KY<sub>2</sub>CuS<sub>4</sub> in Cmcm, #63
functional: PBEsol
density: 3.87 g cm⁻³

GdAg<sub>4</sub>In<sub>2</sub> in I4/mmm, #139
functional: r²SCAN
maximum magnetic moment on an individual atom: 7.17 μ_B
magnetization: 0.00 T
modulus of the electron spin polarization P(E<sub>F</sub>): 0.0 %
magnetic energy difference ΔE = E<sub>other</sub> − E<sub>FM</sub> (lowest-energy other order): -8 meV per magnetic atom